DFT-r2SCAN run on SnAgPd4, slab model of the (100) surface, ~8 Å thick, indexed on the ordered crystal's axes, outermost Pd replaced by Cu (remark: doubtful) finished: mean density of states in a window of roughly ±0.2 eV centred on EF = 0.384 states/eV per atom
DFT-PBEsol run on Cu3MnTe4 [P-43m], neutral antisite Cu on the Mn sublattice, supercell of 32 atoms (remark: doubtful) finished: cell spin magnetic moment = 7.296 μ_B
DFT-PBEsol run on Ru5V7 (010) [Cmmm], 6.3-Å-thick slab finished: work function Φ = 4.83 eV
HSE06+D3(BJ) run on Pt2SnS2Se4 [Cm], neutral Se-site vacancy (site 1 of 4), 36-atom cell, chemical potentials of the pure elements (remark: doubtful: it includes the strain energy of another functional's geometry) finished: E_f = 2.35 eV
DFT-r2SCAN run on GaAlBN3 [Cmc21], neutral N interstitial, 24-atom cell, from the pure elements finished: E_f = 2.62 eV
PET-OMat-S (machine-learned potential) run on TaAsSe [Immm] finished: average volume per atom = 19.0 Å^3/atom
PBEsol+DMFT run on Ga2Zn2Mn3 [C2/m] finished: calculated band gap Eg = 0.00 eV
DFT-r2SCAN run on LaMg2As2, slab model of the (10-11) surface, ~10 Å thick, indexed on the ordered crystal's axes, outermost As replaced by P finished: mean density of states in a window of roughly ±0.2 eV centred on EF = 0.431 states/eV per atom
PET-MAD-S 1.6 (machine-learned potential) run on CuRh4Hf5 [P4/mmm] finished: Hill shear modulus = 27.79 GPa, E_Hill = 78.52 GPa, elastic stiffness constant C11 = 170.7 GPa, elastic stiffness constant C12 = 146.3 GPa, elastic stiffness constant C13 = 134.2 GPa, elastic stiffness constant C33 = 177.7 GPa
DFT-PBEsol run on Cu2Mg2Ca, slab model of the (010) surface, approximately 9 Å thick, indexed in the unit cell of the ordered structure finished: work function Φ = 3.37 eV
DFT-r2SCAN run on GaPd2Ba (11-20) [R-3m], 13.1-Å-thick slab finished: γ_surf = 0.86 J m⁻²
r2SCAN+D4 run on InLaOSe2 [Aem2], neutral Se-site vacancy (next to 1 In), 30-atom cell, chemical potentials of the pure elements (remark: doubtful: it includes the strain energy of another functional's geometry) finished: E_f = 1.83 eV
PET-MAD-S 1.6 (machine-learned potential) run on copper trifluoride [Im-3], neutral native F interstitial, 32-atom simulation cell, F-rich chemical potentials (remark: doubtful: the cells may differ in a second way, such as a distortion that only some of them made, so their differences needn't come from the stated change) finished: E_f = 1.62 eV
DFT (LDA) run on Ca3La2 [R-3m], neutral Ca vacancy (next to 9 Ca and 3 La), 35-atom cell finished: mean density of states in a window of roughly ±0.4 eV centred on EF = 1.367 states/eV per atom
DFT-r2SCAN run on AlTi5Rh2Cu4 [I4mm] (remark: doubtful: the cell and its end members may not have kept one structure) finished: mixing enthalpy with respect to P4/mmm Cu2RhAl3 and P4/mmm Cu2RhTi3 = -45.67 meV/atom
r2SCAN+D3(BJ)-ATM run on Zr2Hf3Se10, two-dimensional crystal finished: IP = 5.92 eV
HLE17 run on MoSc6As2 [P-62m] finished: mean density of states in a window of roughly ±0.4 eV centred on EF = 0.971 states/eV per atom
DFT-HSE06 run on Ta2W9Mo, (10-10) film, about 8 Å thick ({211} on the underlying cubic axes), with Nb for the outermost W finished: work function Φ = 3.61 eV
TM run on InNi2Cu [Cmcm] finished: mean density of states in a window of roughly ±0.4 eV centred on EF = 0.576 states/eV per atom
PET-OMat-S (machine-learned potential) run on Ga2NiRhSr (100) [I-4m2], 4.1-Å-thick slab finished: γ_surf = 0.98 J m⁻²
DFT-r2SCAN run on Nb2Co3Sn [P63/mmc], (10-10) surface, 12.9 Å film finished: mean nearest-neighbour (NN) spacing = 2.415 angstrom, film thickness (nucleus to nucleus) = 11.63 angstrom, shortest nearest-neighbor distance = 2.107 angstrom
DFT-PBEsol run on InPt6Nb [P4/mmm], neutral interstitial C atom, 32-atom cell, chemical potentials of the pure elements finished: E_f = 3.96 eV
DFT-r2SCAN run on CsCl-type CuPd, Lu replacing Pd, 1/16 substitution finished: substitution energy = -1.90 eV
HSEsol run on GaAl2Zn3Hf [C2/m] finished: compression modulus = 90 GPa